Simulation summary

AlIn7Te2Se3S3 (P3m1) by PBE+D3(BJ)+SOC → energy of mixing ΔE_mix (reference states: In8Te2Se3S3 and Al8Te2Se3S3, both in space group P3m1) 8.468 meV/atom